When a surface Si atom (bonded to 3 Co and 2 Si, and to N of the adsorbate; 0.1 Å above the adsorbate-free surface's top heavy atom; one of 3 alike) beside intact adsorbed ZrCp(NMe2)3 on adsorbate-free (111) surface of CoSi2 with Si/Co/Si as its top three atomic layers (coverage 0.91 per nm²) is calculated with r²SCAN+rVV10 (remark: partly dissociated, with a bond stretched by over 18%), the length of the shortest silicon–cobalt bond is 2.26 Å, the longest Si-Co bond distance is 2.29 Å, the minimum Si–Si bond length is 2.59 Å, the longest Si–Si bond length is 2.60 Å and the Si–N(ads) bond length is 1.87 Å.